{"formula": "Sc6Co7Al16", "sg": "Fm-3m", "xc": "DFT (r2SCAN)", "mean Bader charge (Sc) [e]": 1.39, "mean Bader charge (Co) [e]": -3.69, "mean Bader charge (Al) [e]": 1.10}
{"formula": "Pt9Ga3B4", "sg": "P-62c", "xc": "DFT (r2SCAN)", "formation energy [eV/atom]": -0.4}